Simulation summary

With DFT-HSE06, we obtain for a Sn₂MnY₆(101̄0) slab (space group P6̄2m, No. 189) (7.0 Å film) a net magnetic moment μ of 0.03 Bohr magnetons per atom. With DFT (LDA), we obtain for Pt₅Co (space group P4/mmm, No. 123) a net magnetic moment μ of 0.43 Bohr magnetons per atom. Calculations on Sc3HfCu2 (space group P4mm) with DFT-PBEsol yield a net magnetic moment μ of 0.20 Bohr magnetons per atom. Calculations on the (0001) surface of Co (space group P6/mmm) (4.0 Å film) with DFT (LDA) yield a net magnetic moment μ of 1.70 Bohr magnetons per atom. With optPBE-vdW, we obtain for a (100)-oriented film of Ni₅Pt₄ (about 8 Å thick ({110} on the underlying cubic axes), with Cu for the outermost Ni) a net magnetic moment μ of 0.22 Bohr magnetons per atom. With DFT (LDA), we obtain for Mn₂LaB₂ (space group Fmmm, No. 69) a net magnetic moment μ of 0.48 Bohr magnetons per atom. With DFT-r2SCAN, we obtain for a RhMnP(001) slab (space group Pnma, No. 62) (3.5 Å film) a net magnetic moment μ of 1.51 Bohr magnetons per atom. Calculations on an In₅TiSc₄(110) slab (space group P4/mmm, No. 123) (8.8 Å film) with DFT-r2SCAN (remark: doubtful) yield a net magnetic moment μ of 0.00 Bohr magnetons per atom. With BEEF-vdW, we obtain for a (10-10) film of Zr2NiZn3 (about 9 Å thick (on the ordered crystal's own axes), with Ag for the outermost Zn) a net magnetic moment μ of 0.19 Bohr magnetons per atom. Calculations on a FeNb₅(100) slab (space group Cmmm, No. 65) (6.8 Å film) with MS-B86bl yield a net magnetic moment μ of 0.23 Bohr magnetons per atom. Calculations on the (100) surface of SmNi4Sn2 (space group I4/mcm) (7.6 Å film) with DFT-PBEsol yield a net magnetic moment μ of 0.82 Bohr magnetons per atom. Calculations on the (010) surface of VNiSi (space group Pnma) (7.0 Å film) with BEEF-vdW yield a net magnetic moment μ of 0.25 Bohr magnetons per atom. Calculations on a NpAsS(100) slab (space group P4/nmm, No. 129) (3.8 Å film) with SOGGA yield a net magnetic moment μ of 1.29 Bohr magnetons per atom. Calculations on a (0001)-oriented film of Co₂Y₃ (about 12 Å thick, with Dy for the outermost Y) with DFT-PBEsol yield a net magnetic moment μ of 0.96 Bohr magnetons per atom. Calculations on a VGeSb(100) slab (space group P4/nmm, No. 129) (3.6 Å film) with DFT-PBEsol yield a net magnetic moment μ of 0.61 Bohr magnetons per atom. Calculations on Zr3TiFe4H4 (space group Fmm2) with SOGGA11 yield a net magnetic moment μ of 0.30 Bohr magnetons per atom.